DFT results

Ba<sub>3</sub>AgGa<sub>2</sub> in Cmmm
functional: DFT-r2SCAN
ε″ (interband, 0.5 eV): 35
ε″ (interband, 0.75 eV): 43
ε″ (interband, 1 eV): 42
ε″ (interband, 1.25 eV): 26
ε″ (interband, 1.5 eV): 16
ε″ (interband, 2 eV): 10

Ba<sub>3</sub>Ir<sub>4</sub>Ge<sub>4</sub> in I-43m
functional: DFT-r2SCAN
orbital-resolved DOS at E<sub>F</sub> for Ba 5d (eV⁻¹ per Ba atom): 0.44
orbital-resolved DOS at E<sub>F</sub> for Ir 5d (eV⁻¹ per Ir atom): 0.61
orbital-resolved DOS at E<sub>F</sub> for Ge 4s (eV⁻¹ per Ge atom): 0.064
orbital-resolved DOS at E<sub>F</sub> for Ge 4p (eV⁻¹ per Ge atom): 0.42

YAuAl<sub>4</sub> in Cmcm
functional: DFT-r2SCAN
plasma frequency: 3.94 eV
rms electron group velocity at E<sub>F</sub>: 6.65 ×10⁵ m/s
interconnect figure of merit ρλ: 22.7 ×10⁻¹⁶ Ω m²
ω<sub>p</sub>,min: 3.83 eV
maximum plasma frequency: 4.03 eV
resistivity–mean free path product along the best axis: 20.5 ×10⁻¹⁶ Ω m²

Ag2IF·H2O in P21
functional: r²SCAN+rVV10 shifted to the HSE06 gap
refractive index n for 589 nm light polarised normal to (001): 2.01
refractive index along the a axis at 589 nm: 2.34
index of refraction along b at a wavelength of 589 nm: 2.39

Y<sub>3</sub>Sc<sub>3</sub>IrSi<sub>2</sub> in P-62m
functional: DFT-r2SCAN
plasma frequency: 1.80 eV
rms electron group velocity at E<sub>F</sub>: 2.02 ×10⁵ m/s
interconnect figure of merit ρλ: 34.2 ×10⁻¹⁶ Ω m²
ω<sub>p</sub>,min: 1.56 eV
maximum plasma frequency: 2.21 eV
resistivity–mean free path product along the best axis: 23.7 ×10⁻¹⁶ Ω m²

Hf<sub>7</sub>TiO<sub>16</sub> in P-1
functional: DFT-r2SCAN
hydrostatic bulk modulus: 190 GPa

SrDyAl3O7 in Cmm2
functional: r²SCAN shifted to the HSE06 gap
long-wavelength refractive index: 1.71
high-frequency dielectric constant: 2.93
refractive index at 589 nm: 1.73
optical anisotropy Δn in the long-wavelength limit: 0.024
Δn(589 nm): 0.025
Abbe number V<sub>d</sub>: 57

Gd<sub>2</sub>AgHg in Fm-3m
functional: DFT-r2SCAN
gadolinium 5d occupation number per atom: 2.3
gadolinium 5d band centre (filled states only, Fermi level at zero): -2.02 eV
gadolinium 4f occupation number per atom: 7.0
gadolinium 4f band centre (filled states only, Fermi level at zero): -6.02 eV
silver 4d occupation number per atom: 9.7
silver 4d band centre (filled states only, Fermi level at zero): -5.13 eV

Tl2TeS3 in Pnma
functional: r²SCAN+rVV10
electric field gradient V<sub>zz</sub> at Tl: -5.17 ×10²¹ V/m²
EFG asymmetry parameter η at the Tl site: 0.78
electric field gradient V<sub>zz</sub> at Te: -33.0 ×10²¹ V/m²
EFG asymmetry parameter η at the Te site: 0.03

FePt<sub>6</sub>Zn<sub>5</sub> in Immm
functional: DFT-r2SCAN
average QTAIM atomic volume of Fe: 9.7 Å³
average QTAIM atomic volume of Pt: 18.2 Å³
average QTAIM atomic volume of Zn: 10.1 Å³

LuFeB<sub>4</sub> in Pbam
functional: DFT-r2SCAN
E<sub>f</sub>: -0.6 eV per atom

NaLi<sub>6</sub>BiO<sub>6</sub> in R-3m
functional: r²SCAN shifted to the HSE06 gap
long-wavelength refractive index: 1.83
high-frequency dielectric constant: 3.33
refractive index at 589 nm: 1.88
optical anisotropy Δn in the long-wavelength limit: 0.024
Δn(589 nm): 0.018
Abbe number V<sub>d</sub>: 19

Mg2PtO4 in Imma
functional: DFT-r2SCAN
electron DOS mass m<sub>de</sub>: 2.0 m_0
effective conduction band density of states (300 K): 7.1e+19 per cm³
CB1–CB2 separation: 0.00 eV
effective mass (holes): 1.7 m_0
density-of-states mass m<sub>d</sub>* for holes: 1.7 m_0
effective density of states in the valence band at room temperature: 5.6e+19 per cm³

Ni6SnGe in P4/mmm
functional: DFT-r2SCAN
ε″ (interband, 0.5 eV): 37
ε″ (interband, 0.75 eV): 66
ε″ (interband, 1 eV): 87
ε″ (interband, 1.25 eV): 67
ε″ (interband, 1.5 eV): 49
ε″ (interband, 2 eV): 21

Ag<sub>4</sub>SbSe in P4/mmm
functional: DFT-r2SCAN
average imaginary part of the interband relative permittivity (800–2500 nm): 11

K<sub>4</sub>La<sub>3</sub>PuO<sub>8</sub> in R-3m
functional: DFT-r2SCAN
shortest Pu–O bond length: 2.40 angstrom
shortest La–O bond length: 2.44 angstrom
shortest K–O bond length: 2.85 angstrom